Simulation summary

Calculations on Fr₂RbLuF₆(110) surface (Fm-3m, No. 225) (10.2 Å film) with HSE yield a conduction band minimum below the vacuum level of 1.62 eV.
Calculations on a two-dimensional (2D) nanosheet of TaMoReS₆ with vdW-DF3-opt1 yield a conduction band minimum below the vacuum level of 4.60 eV.
Calculations on the (100) surface of CdHgS2 (Pna21) (14.3 Å film) with r2SCAN+D3(BJ)-ATM+SOC yield a conduction band minimum below the vacuum level of 4.79 eV.
With PBE0@PBE, we obtain for a two-dimensional (2D) nanosheet of 2H-cadmium iodide (3 layers) a conduction band minimum below the vacuum level of 3.29 eV.